strontium tetrafluoroberyllate (SrBeF4) [I41/amd, #141] | DFT-r2SCAN | formation energy per atom: -3.90 eV per atom
lutetium orthoaluminate (LuAlO3) [R-3, #148] | DFT-r2SCAN | formation energy per atom: -3.46 eV per atom
InZrS2 [R-3m] | DFT-r2SCAN | formation energy per atom: -1.32 eV per atom
Mn3SnC [Pm-3m] | DFT-r2SCAN | formation energy per atom: -0.09 eV per atom
LaZnGa intermetallic [P-6m2, #187] | DFT-r2SCAN | formation energy per atom: -0.61 eV per atom
RbScCl2F2 [P4/mmm], no spin | DFT-r2SCAN | formation energy per atom: -3.22 eV per atom
K2ZrBr2Cl4 [C2/m, #12] | r2SCAN+rVV10 | formation energy per atom: -2.14 eV per atom
Cu2Sn intermetallic [P63/mmc, #194] | r2SCAN+rVV10 | formation energy per atom: 0.20 eV per atom
Pd6SiTe2 [P-62m] | DFT-r2SCAN | formation energy per atom: -0.43 eV per atom
ThIrZn intermetallic [Pnma, #62] | DFT-r2SCAN | formation energy per atom: -0.81 eV per atom
Cs2S2O3·H2O [C2/m, #12] | r2SCAN+rVV10 | formation energy per atom: -1.54 eV per atom
ordered Rb0.5Li0.5BiO3 [R3, #146] | DFT-r2SCAN | formation energy per atom: -1.28 eV per atom